| crystal | space group | case | theory | remark | result |
|---|---|---|---|---|---|
| the reaction (CH3)3CNH2* → CH3C(CH2)(CH3)NH2* + H* on Mo(110) precovered with 10.7 CO per nm² | - | 1.12 nm² cell | RPBE//rev-vdW-DF2 | it binds differently on the clean surface | energy of the transition state less that on the clean surface, both relative to the gas 2.70 eV |
| CH3 adsorbed on the CH3CH(CH3)O-precovered Al-terminated Al3Ti(110) surface (3.6 CH3CH(CH3)O/nm²) | - | A = 1.4 nm² | optB88-vdW//rev-vdW-DF2 | the same calculation in rev-vdW-DF2 missed its lab check on clean surfaces | adsorption energy (negative if bound) -1.97 eV; change in adsorption energy from the clean surface (positive if weaker) -0.02 eV |
| NH3-mediated hydrolytic cleavage of the Si–Si bond of the silicon model cluster SiHF2-SiH3 in water | - | associative pathway, 3 additional explicit waters, etchant concentration 1 mol/L | ωB97M-V/SMD//B3LYP-D4 | this method missed its lab check | electronic energy of the reactant complex relative to the separated reactants -31.8 kJ/mol; electronic energy of the first transition state relative to the separated reactants (Si-O forms and 2 H transfers) -26.1 kJ/mol; electronic energy of the first intermediate relative to the separated reactants (adduct) -94.4 kJ/mol; electronic energy of the second transition state relative to the separated reactants (Si-Si breaks) -33.3 kJ/mol; electronic energy of the second intermediate relative to the separated reactants (with the bond broken and a new group on the center) -42.9 kJ/mol; electronic energy of the third transition state relative to the separated reactants (2 H transfers) -18.6 kJ/mol |
| porous OSG (SiCOH) with CH3/Si = 2/3 (Si27C18O45H54 cell) | - | reaction Si-O + H2S → Si-SH + H-O of one molecule with one Si-O bond, for one 1.63 Å Si–O bond selected for low transition-state energy, attacked Si coordinated by 3 O and 1 C, leaving O by 2 Si, Si–O–Si angle 144° | PBE0-D3(BJ) on r²SCAN+rVV10 geometries | the same calculation in r2SCAN+rVV10 missed its lab check on reaction energies; the glass is a bond-switching model | reaction energy (from the free gas and the empty glass, negative if favourable) 0.26 eV |
| a single W adatom on Cu(100) with Al in a quarter of its top layer | - | - | transition-state theory on PBEsol with r²SCAN+rVV10's prefactor | not checked against measurements; the adatom is metastable, as it's lower once it enters or rearranges the surface; probably depends on the cell's size; functionals disagree on its spin; the added element's arrangement is assumed; the prefactor is assumed, and may be tenfold off | rate per path of exchange with a surface atom (25 °C) 7.6e+06 s⁻¹; rate per path of exchange with a surface atom (100 °C) 9.7e+07 s⁻¹; rate per path of exchange with a surface atom (250 °C) 1.8e+09 s⁻¹ |
| WF6 adsorbed on α-cristobalite SiO2(101) with 4.9 OCH3 per nm² | - | coverage 0.61 per nm², intact | r²SCAN+rVV10 | - | shortest nonbonded distance from adsorbate W to surface O 3.62 Å; largest change in W-F bond length on adsorption -0.009 Å |
| hydroxylated monoclinic HfO2(001), with 7.6 bridging OH per nm² | - | band of the Mo-O stretch of O bonded to Mo (one mode per cell) at the reacting site after the step O-H* + MoO2Cl2 → O-MoO2Cl* + HCl, 1.1 nm² cell | rev-vdW-DF2 | such values missed their lab check in r2SCAN+rVV10; the product may have lower forms | harmonic wavenumber 962 cm-1 |
| gas-phase proton-transfer reaction TiCl4 + PH3 → Ti(PH2)Cl3 + HCl | - | - | PBE0-D3(BJ)//ωB97X-D3(BJ) | the same calculation in ωB97M-V missed its lab check on transition metals' reaction enthalpies | reaction enthalpy at 298 K 111.1 kJ/mol |
| added nitrogen atom in amorphous TaC | - | single supercell, highest TS on the easiest percolation path, d(Ta) = 1.91, 1.98, 2.00 Å, w/o ZPE | RPBE on rescaled r²SCAN geometries | not checked against measurements; the glass itself settled at a site, which makes this unsure; a cell of the glass isn't fully settled; the settled glass's own saddles weren't calculated, which makes the barrier unsure; a most stable site has a host atom moved to another place, and a lower one may have been missed; the chain of hops may not join up in DFT; for H in metallic glasses such barriers are mostly above the measured ones; a learned potential made the glass | activation energy of diffusion 3.85 eV |
| dissociation of WOCl4* into WCl4* and O* on the Si-terminated (112) surface of tetragonal WSi2 precovered with 14.5 Si/nm² | - | A = 1.24 nm² | RPBE//rev-vdW-DF2 | this method puts whole depositions too far uphill; the surface itself rearranges; the layer rearranges into a lower form than its reference; an adsorbed state may be short-lived; the search may have missed a lower arrangement of the layer | reaction energy (each species adsorbed separately) -1.36 eV |
| amorphous In-Ga-Zn oxide (In:Ga:Zn = 2:1:3) | - | In atom (neighbours O at 2.18, 2.22, 2.22, 2.25 and 2.44 Å; H at 1.79 Å; nearest metal Zn at 3.00 Å; 1.79 Å from the defect) at an O vacancy holding one H (charge -1; as H on metal; the missing O was bonded to 3 In; nearest metals In at 2.1 Å, In at 2.6 Å, In at 2.6 Å, Ga at 2.6 Å and Ga at 3.1 Å) | HSE06 ΔSCF on r²SCAN geometries | not checked against measurements; a learned potential made the glass; the structure isn't a minimum in HSE06; it may ionize in a larger cell; metals trap two of the electrons, and in HSE06 such forms are almost never as stable as charge +1; without the cell's charged background, about 0.2 eV higher per unit of positive charge | core-level In 3d binding-energy shift (relative to its element's mean in the defect-free film) 0.06 eV |
| cubic nickel monoaluminide (NiAl) | Pm-3m | Ca-for-Al substitution | optB86b-vdW on r²SCAN geometries | not checked against measurements | solution energy (against bulk Ca and bulk Al) 2.42 eV |